- ZnIrCa$_{2}$C in P4/mmm: DFT-r2SCAN formation energy per atom -0.4 eV per atom
- Mn$_{5}$B$_{2}$Ga in I4/mcm: SevenNet-0 (machine-learned potential) bulk modulus B 173 GPa
- AlGa$_{4}$BAs$_{6}$ in P3m1: DFT-PBEsol atomic volume 21 Å3/atom
- In$_{2}$SeS in P$\bar{6}$m2, +1% biaxial strain in the (0001) plane: B3LYP calculated min. direct gap 1.408 eV